Computed values

formula  space group  case  method  remark  result
La3NiIn3Ge2  P-62m  (10-10) face, 6.5 Å film  r2SCAN  -  density of states within about 0.2 eV of the Fermi level 0.475 states/eV per atom
Ta5WC6  C2/m  (110) face, 8.9 Å film  r2SCAN+SOC  -  density of states within about 0.2 eV of the Fermi level 0.378 states/eV per atom
RhGa4  P-421c  (101) face, 7.9 Å film  PBEsol  doubtful  density of states within about 0.2 eV of the Fermi level 0.243 states/eV per atom
Ti3Ni3Ge2Si  P-62m  (10-10) surface, 21.3 Å film  BEEF-vdW  -  density of states within about 0.2 eV of the Fermi level 0.785 states/eV per atom
TaWO4  Cm  nanosheet, 2 layers  v2-sregTM  -  density of states within about 0.2 eV of the Fermi level 0.341 states/eV per atom
Zr2ZnIn  I4/mmm  (100) surface, 10.8 Å film  LDA (VWN)  -  density of states within about 0.2 eV of the Fermi level 1.056 states/eV per atom
Cu8Sb  -  (110)-oriented slab, about 11 Å thick, with Au for the outermost Cu  r2SCAN  doubtful  density of states within about 0.2 eV of the Fermi level 0.318 states/eV per atom
Fr2TaCl6  Fm-3m  (111) face, 12.0 Å film  r2SCAN  -  density of states within about 0.2 eV of the Fermi level 1.391 states/eV per atom
Rh2In2Sn  -  (10-10)-oriented slab, about 8 Å thick (on the ordered crystal's own axes), with Al for the outermost In  r2SCAN  doubtful  density of states within about 0.2 eV of the Fermi level 0.470 states/eV per atom
Co3NiAl3  R3m  (11-20) surface, 6.6 Å film  r2SCAN  -  density of states within about 0.2 eV of the Fermi level 0.641 states/eV per atom; spin polarisation near the Fermi level -32.55 %; largest spin moment on one atom 1.939 μB
ScAgZn2  Fm-3m  -  vdW-DF-cx  -  density of states within about 0.2 eV of the Fermi level 0.384 states/eV per atom; mean Fermi velocity 5.840 10⁵ m/s
YbTl3  -  (111)-oriented slab, about 8 Å thick, with In for the outermost Tl  PBEsol  doubtful  density of states within about 0.2 eV of the Fermi level 0.680 states/eV per atom